Computed values

When cubic BeCoIrSi (F-43m, #216) is calculated with r2SCAN, the D_calc is 11.08 g/cm3, the cohesive energy E_c is 5.68 eV atom⁻¹ and the density of states at the Fermi level is 0.20 per eV per atom.
We ran r2SCAN on hexagonal GaInO5Zn2 (P6_3/mmc, #194) and found that its E_f is -1.8 eV atom⁻¹.
We ran r2SCAN on NbRh2Zn (Fm-3m) and found that its E_f is -0.5 eV atom⁻¹.
We ran r2SCAN+rVV10 on tetragonal F2HNaNi (P4/mmm, #123) and found that its maximum magnetic moment on an individual atom is 1.39 μ_B, its saturation magnetisation μ_0M_s is 0.00 T and its lowest energy among non-FM spin configurations, referenced to FM is -290.7 meV per magnetic atom.